Computed values

crystal  system  theory  remark  result
low-density a-InGaZnO4 (ρ = 5.53 g/cm³)  O atom (bonded to 4 In; 3.51 Å from the defect) at interstitial H (charge -1; as a hydroxyl; nearest metals Ga at 2.3 Å, Zn at 2.4 Å, Zn at 2.7 Å, Ga at 2.8 Å and In at 2.9 Å)  r2SCAN meta-GGA  such values missed their lab check; a learned potential made the glass; metals trap two of the electrons, and in HSE06 such forms are almost never as stable as charge +1  quadrupole coupling C_Q of ¹⁷O 2.02 MHz; field-gradient asymmetry η 0.72
a-InGaZnO (In:Ga:Zn = 1:1:2)  O atom (bonded to 2 In, 1 Ga and 1 Zn; 3.86 Å from the defect) at interstitial H (charge -1; as H on metal; nearest metals Zn at 1.7 Å, Zn at 1.7 Å, Zn at 2.7 Å, In at 2.9 Å and Zn at 3.0 Å)  HSE06 on r2SCAN geometries  such values missed their lab check; a learned potential made the glass; usually not the lowest form at this charge  quadrupole coupling C_Q of ¹⁷O -3.16 MHz